DFT results

When K2Pb2O3 (space group I2_13, #199) is calculated with HSE, the computed least direct gap is 2.36 eV and the computed band gap with spin-orbit coupling is 1.66 eV.

We ran r²SCAN on Ba4B2ON4 (space group Cmce, #64) and found that its magnetic moment is 0.00 μB per atom.

We ran r2SCAN+rVV10 on Ca5P8(11-2) surface (space group C2/m, #12) and found that its surface energy is 0.94 J/m².

When HfSi2O6 (space group C2/c, #15) (temperature: 300) is calculated with Boltzmann equation in PET-MAD, on a structure that the potential relaxed and DFT didn't, the mean lattice thermal conductivity at 300 K by the Boltzmann equation in a learned potential is 9.02 W/(m K), the lattice thermal conductivity in its best direction at 300 K by the Boltzmann equation in a learned potential is 12.44 W/(m K), the lattice thermal conductivity in its worst direction at 300 K by the Boltzmann equation in a learned potential is 6.81 W/(m K), the ratio of the best direction's lattice thermal conductivity to the worst's at 300 K by the Boltzmann equation in a learned potential is 1.83, the mean lattice thermal conductivity with one isotope of each element at 300 K by the Boltzmann equation in a learned potential is 9.05 W/(m K) and the mean width of the phonons, as a share of their frequency, at 300 K by the Boltzmann equation in a learned potential is 1.30 %.